Computed values

When ordered Ge0.25Si0.75 (space group Cm) (uniaxial strain ε = -1.5% along [100]) is calculated with LDA, the calculated direct band gap is 0.574 eV.